crystal	space group	system	method	electron work function [eV]
Zn2Th3La	Fmm2	(110) surface, 7.3 Å slab	r2SCAN+SOC	3.12